First-principles data

1. decomposition of adsorbed CH₃CHCH to adsorbed CH₃CCH and adsorbed H on the silicon-terminated (101̄1) face of hexagonal MoSi₂: rev-vdW-DF2 (remark: this method missed its lab check) activation barrier from the adsorbed reactant 0.72 eV
2. reaction MoH(EtCp)* → MoH* + (EtCp)* on Mo(110): rev-vdW-DF2 (remark: this method missed its lab check; the saddle has no imaginary mode on a rigid slab) activation barrier from the adsorbed reactant 0.47 eV
3. the reaction MoO2(NH3)Br2* → MoO2(NH3)Br* + Br* on Mo/N-terminated β-Mo2N(001): rev-vdW-DF2 (remark: this method missed its lab check; further bonds break past the saddle) activation barrier from the adsorbed reactant 0.48 eV
4. the reaction AlH3(N(CH3)3)* → AlH2(N(CH3)3)* + H* on Al/Ni-terminated NiAl(110) precovered with 6.4 Cl per nm², 0.94 nm² cell: rev-vdW-DF2 (remark: this method missed its lab check on clean surfaces' barriers; the layer rearranges into a higher form than its reference, and a lower one may exist; the search may have missed a lower arrangement of the layer) activation barrier from the adsorbed reactant 0.27 eV, energy of the transition state relative to the gas-phase reactant -2.40 eV, energy of the transition state less that on the clean surface, both relative to the gas -0.55 eV